First-principles data

Compound & Symmetry & Case & Functional & Remark & E_surf [J/m^2] \\
\hline
Sn5CdSe6 & C2/m & (010) surface plane, 6.3 Å thick film & PET-OMat-S (machine-learned potential) & - & 0.42 \\
SnPd6Ca2 & P-3m1 & (0001) surface plane, 17.9 Å thick film & DFT-r2SCAN & - & 1.00 \\
BaI2O6 & C2/c & (010) surface plane, 7.9 Å thick film & DFT-r2SCAN & - & 0.36 \\
Ni4ScMg3 & P4/mmm & (110) surface plane, 6.5 Å thick film & DFT-r2SCAN & - & 1.43 \\
Zn4MgSe4Te & Imm2 & (010) surface plane, 6.1 Å thick film & r²SCAN+D3(BJ)-ATM & doubtful: it includes the strain energy of another functional's geometry & 0.54 \\
Sn3AgAu3 & R-3 & (10-11) surface plane, 12.9 Å thick film & HISS & doubtful: it includes the strain energy of another functional's geometry & 0.54 \\
MnBaP2Se8 & P-3 & (10-10) surface plane, 10.5 Å thick film & SevenNet-l3i5 (machine-learned potential) & - & 0.01 \\
AlPtHf & P-62m & (10-10) surface plane, 6.1 Å thick film & DFT (LDA) & doubtful: it includes the strain energy of another functional's geometry & 2.39 \\
Sr2O5I & C2 & (001) surface, 11.3 Å film & vdW-DF2 & doubtful: it includes the strain energy of another functional's geometry & 0.61 \\
ordered PdGe0.5Si0.5 & P4mm & (110) surface plane, 19.3 Å thick film & HISS & doubtful: it includes the strain energy of another functional's geometry & 0.73 \\
Ir4Sc5Mg & P4/mmm & (110) surface plane, 8.9 Å thick film & HSEsol & doubtful: it includes the strain energy of another functional's geometry & 1.90 \\
In4ScY3 & P4/mmm & (110) surface plane, 5.1 Å thick film & AM05 & doubtful: it includes the strain energy of another functional's geometry & 1.11 \\
AlGa4P3Sb2 & Cm & (010) surface plane, 4.0 Å thick film & DFT (LDA) & doubtful: it includes the strain energy of another functional's geometry & 0.65 \\
Pb2SnS3 & Imm2 & (010) surface, 8.8 Å film & DFT-PBEsol & - & 0.28 \\
BiMnSe3 & P21/m & (100) surface, 12.0 Å film & DFT (LDA) & doubtful: it includes the strain energy of another functional's geometry & 0.47 \\
rhombohedral polonium & - & (10-10) surface plane, 5.5 Å thick film & DFT-r2SCAN & doubtful & 0.30 \\
Bi3Au2 & P63/mmc & (0001) surface plane, 20.0 Å thick film & rev-vdW-DF2 & doubtful: it includes the strain energy of another functional's geometry & 0.61 \\
CrMn2C & Cmcm & (110) surface, 7.6 Å film & DFT-PBEsol & doubtful & 3.98 \\
SnNiBa & P213 & (001) surface plane, 3.4 Å thick film & DFT-HSE06 & doubtful: it includes the strain energy of another functional's geometry & 0.75 \\
Li2Cu2TiS4 & I-42m & (001) surface, 5.6 Å film & DFT-HSE06 & - & 0.37 \\
SrTiF6 (strontium hexafluorotitanate) & R-3m & (11-20) surface plane, 7.2 Å thick film & DFT (LDA) & doubtful: it includes the strain energy of another functional's geometry & 0.30 \\
BaRhIrSn2 & I-4m2 & (100) surface, 8.9 Å film & rMS-RPBEl & doubtful: it includes the strain energy of another functional's geometry & 0.90 \\
AgPtLa2Mg4 & Amm2 & (010) surface plane, 8.8 Å thick film & DFT-r2SCAN & - & 0.97 \\
PdCu5Zn6 & Cmmm & (010) surface, 17.2 Å film & HISS & doubtful: it includes the strain energy of another functional's geometry & 1.36 \\